At the HSE06 level, monoclinic Ga2SSe2 in Cc, monoclinic shows a lattice constant a of 11.70 Å, a lattice constant b of 6.656 Å and a lattice constant c of 7.405 Å.